Simulation summary

When the indium gallium phosphide In$_{4}$GaP$_{5}$ in #44 is calculated with PBEsol, the hole conductivity effective mass (directional harmonic mean) is 0.132 m₀.

When the Ba-Ca-Ga compound BaCaGa$_{4}$ in #47 is calculated with PBE (remark: without LO-TO splitting), the highest phonon wavenumber at q = 0 (without LO–TO splitting) is 222 cm⁻¹.